Simulation summary

crystal  symmetry  functional  bulk modulus [GPa]  observed
ordered Sr2.5Ca0.5Sn5  #38  DFT-r2SCAN  36  -
NbTa2  #164  PET-MAD-S 1.6 (machine-learned potential)  125  -
EuZn11  #141  PET-OMat-S (machine-learned potential)  70  -
AlAs2Ti6  #189  MACE-MPA-0 (machine-learned potential)  165  -
In6Ir4Sr  #121  PET-OMat-S (machine-learned potential)  96  -
MnMo2Ru2Ta  #139  MACE-MPA-0 (machine-learned potential)  239  -
BC3Ca4Co4  #107  SevenNet-0 (machine-learned potential)  41  -
rock-salt InSe  #225  GAM  36  bulk modulus = 51.2 GPa (rock-salt, high-pressure phase, equation of state extrapolated to zero pressure, powder XRD)
GeO8ScSiTa  #119  SevenNet-0+D3(BJ) (machine-learned potential)  215  -
Cs2Se4SnZn  #121  DFT (LDA)  28  -
RuCo4Al5  P4/mmm  DFT-PBEsol  197  -
Al3Ga2InP5Sb  #146  PET-OMAD-S+D3(BJ) (machine-learned potential)  76  -
BaSrPbF6  Imm2  DFT-r2SCAN  71  -
Ge3Te4  #166  rVV10  33  -
RbSrSb  P4/nmm  PET-OMAD-S (machine-learned potential)  16  -
SbAs3N4O4  P1  DFT-PBEsol  33  -